First-principles data

α-cristobalite SiO2(101) slab bearing 4.9 single silanols (≡Si-OH) per square nanometer of surface, band of the rock of CH3 bonded to Si (the 3rd highest in wavenumber of 3 such; one mode per cell) at the reacting site after the step Hf-O-H* + SiMe3(NMe2) → Hf-O-SiMe3* + HNMe2 (earlier: HfCl4 binds at O-H and loses Cl as HCl, then H2O replaces the grafted group's Cl with OH, releasing HCl (three times)), 1.6 nm² supercell / DFT (PBEsol) (remark: not checked against measurements; another conformer than in r2SCAN+rVV10; a dipole slope is far from the other methods'; the product may have lower forms) / I_IR per cell (E ⊥ surface): 0.0 km/mol